{"formula": "L12-ordered CrPt3 (3 1 1)", "case": "3.5 Å thin film", "xc": "vdW-DF-cx", "work function [eV]": 4.92}
{"formula": "Ca3InGa", "case": "slab model of the (001) surface, ~8 Å slab cut parallel to {110} of the tetragonal parent structure, with Li occupying the outermost Ca sites", "xc": "r2SCAN meta-GGA", "work function [eV]": 3.63}
{"formula": "HfAlC2 (1 1 0)", "sg": "P4/mmm, #123", "case": "9.0 Å thin film", "xc": "MGGAC", "work function [eV]": 4.47}
{"formula": "CaMg4Au2 (0 0 1)", "sg": "P42/mnm, #136", "case": "4.4 Å thin film", "xc": "v2-sregTM", "remark": "doubtful", "work function [eV]": 3.57}
{"formula": "LaV6Sn6 (10-11)", "sg": "P6/mmm, #191", "case": "4.2 Å thin film", "xc": "GGA-PBEsol", "work function [eV]": 4.45}
{"formula": "LaRuIrP2 (1 0 0)", "sg": "P4/nmm, #129", "case": "8.4 Å thin film", "xc": "r2SCAN meta-GGA", "work function [eV]": 3.82}
{"formula": "Ta4VMn5 (1 0 1)", "sg": "P4/mmm, #123", "case": "11.7 Å thin film", "xc": "GGA-PBEsol", "work function [eV]": 4.00}
{"formula": "Pd4Al (0 0 1)", "sg": "P213, #198", "case": "13.2 Å thin film", "xc": "DFT-LDA", "work function [eV]": 4.93}
{"formula": "TaV3Te8", "sg": "R-3m, #166", "case": "nanosheet, layer count 1", "xc": "rev-vdW-DF2", "work function [eV]": 4.72}
{"formula": "Sr2Ni2As2N", "sg": "C2/m", "case": "(010) surface, 7.9 Å film", "xc": "r2SCAN meta-GGA", "work function [eV]": 3.75}
{"formula": "V6Mo", "sg": "C2/m", "case": "(100) surface, 4.4 Å film", "xc": "GGA-PBEsol", "work function [eV]": 3.89}
{"formula": "TiPdSi (10-10)", "sg": "P-62m, #189", "case": "9.2 Å thin film", "xc": "GGA-PBEsol", "work function [eV]": 4.54}
{"formula": "CoNiCu (1 1 0)", "sg": "P4mm, #99", "case": "6.9 Å thin film", "xc": "DFT-LDA", "work function [eV]": 5.10}
{"formula": "YInSn (11-20)", "sg": "P3m1, #156", "case": "6.9 Å thin film", "xc": "GGA-PBEsol", "work function [eV]": 4.23}
{"formula": "YIr2P2", "case": "slab model of the (100) surface, thickness: approx. 8 Å, indexing: ordered cell, substitution: Co for outermost Ir", "xc": "N12", "work function [eV]": 3.85}
{"formula": "Nb2WMo (1 1 0)", "sg": "P4/mmm, #123", "case": "9.0 Å thin film", "xc": "r²SCAN+rVV10", "work function [eV]": 4.67}
{"formula": "Ti2VSn", "case": "slab model of the (110) surface, thickness: approx. 12 Å, indexing: ordered cell, substitution: Pb for outermost Sn", "xc": "GGA-PBEsol", "work function [eV]": 4.44}
{"formula": "BaMg2Sn2 (1 0 0)", "sg": "P4/nmm, #129", "case": "7.3 Å thin film", "xc": "r²SCAN+rVV10", "work function [eV]": 3.62}
{"formula": "Pd2Te3", "sg": "R-3", "case": "(11-20) surface, 10.6 Å film", "xc": "r²SCAN+D3(BJ)+SOC", "work function [eV]": 5.00}
{"formula": "VWAl (11-20)", "sg": "P3m1, #156", "case": "8.7 Å thin film", "xc": "vdW-DF-C09", "work function [eV]": 4.42}
{"formula": "TiV2C2 (11-20)", "sg": "R-3m, #166", "case": "8.8 Å thin film", "xc": "HSE03", "work function [eV]": 3.38}
{"formula": "Hf4C3 (10-11)", "sg": "R-3m, #166", "case": "14.1 Å thin film", "xc": "GGA-PBEsol", "work function [eV]": 4.36}
{"formula": "HfSn4SSe9", "case": "phosphorus replacing selenium (site 2 of 9) in a sheet, site fraction 1/18", "xc": "AM05", "remark": "doubtful", "work function [eV]": 5.81}
{"formula": "TiSe2", "case": "slab model of the (001) surface, thickness ~8 Å, Te replacing the outermost Se atoms", "xc": "WC", "work function [eV]": 4.94}